DFT results

NaCuZrS3 (space group Cmcm), Mg on Cu's site, in the growth that favours it most by r2SCAN with HSE06 band edges (remark: further charges may be stable) => formation energy ΔE_f with the Fermi level at the center of the bandgap 0.86 eV
alpha-Al2O3 (space group R-3c), Hf on Al's site next to Hf on Al's site by PBE0 (remark: some electrons of Hf_Al–Hf_Al(-3) may be the host's own) => charge-state transition level (2−/3−) referenced to the VBM 8.22 eV
triclinic CaSi2O5, oxygen-site vacancy (V_{O}), 2i position, fractional coordinates 0.07, 0.2, 0.39 by DD-RSH-CAM => charge-state transition level (2+/0) referenced to the VBM 5.13 eV, charge-state transition level (2+/0) under the CBM 3.84 eV, charge-state transition level (0/−) referenced to the VBM 7.97 eV, charge-state transition level (0/−) under the CBM 1.01 eV, charge-state transition level (−/2−) referenced to the VBM 8.21 eV, charge-state transition level (−/2−) under the CBM 0.76 eV
SrGe7P12 (space group R-3), (10-11) surface, ending in Sr over Ge, from the bulk band edges by r2SCAN => CBM depth below vacuum 2.52 eV
ferroelectric orthorhombic hafnia, lanthanum replacing hafnium (La_{Hf}) by r2SCAN (remark: the host may rearrange around La_Hf(+1)) => charge-state transition level (+/0) referenced to the VBM 0.00 eV
K2GeAs2 (space group No. 72), arsenic-on-germanium antisite defect (As_{Ge}) by r2SCAN+rVV10 with HSE06 band edges => E_ZPL (electron capture, initial charge +1) 0.98 eV, E_rel (e⁻ capture at q = +1) 0.32 eV, average phonon energy for electron capture in charge state +1 23 meV, lower bound on the Huang–Rhys factor S for electron capture in charge state +1 14.2, classical NMP barrier (e⁻ capture, initial charge state +1) 0.34 eV, free-to-bound emission peak (radiative electron capture, initial q = +1) 0.66 eV
strontium zinc arsenide (Sr2Zn2As3) (space group No. 12), tin replacing arsenic (Sn_{As}), 4i position, fractional coordinates 0.43, 0, 0.38 by r2SCAN with HSE06 band edges => unpaired electron number in the q = +1 state 0.00, unpaired electron number in the q = 0 state 1, unpaired electron number in the q = -1 state 0.00
cubic rubidium hexafluorotitanate, (331) slab, outermost layer 2 F, subsurface RbF, from the bulk band edges by HSE06 => CBM depth below vacuum 2.83 eV
Sr2P6O17 (space group No. 4), strontium-site vacancy (V_{Sr}), Wyckoff position 2a at (0.19, 0, 0.38), chemical potentials most favourable to the defect by r2SCAN with HSE06 band edges => formation energy (charge 0, Fermi level at VBM) 4.30 eV, formation energy (charge -1, Fermi level at VBM) 4.72 eV, formation energy (charge -2, Fermi level at VBM) 7.64 eV
Bi12SiO20 (space group I23), interstitial O, in the growth that favours it most by r2SCAN with HSE06 band edges (remark: further charges may be stable) => formation energy ΔE_f with the Fermi level at the center of the bandgap 1.60 eV
intermetallic Ni3Cu (space group No. 12), (001) slab, outermost layer a half layer of Cu, subsurface Ni by r2SCAN => local moment on the nickel atoms nearest the surface 0.83 μ_B
fergusonite yttrium niobate (space group No. 15), tungsten replacing niobium (W_{Nb}) by DD-RSH-CAM => charge-state transition level (+/0) referenced to the VBM 4.31 eV, charge-state transition level (+/0) under the CBM 2.08 eV, charge-state transition level (0/−) referenced to the VBM 5.16 eV, charge-state transition level (0/−) under the CBM 1.23 eV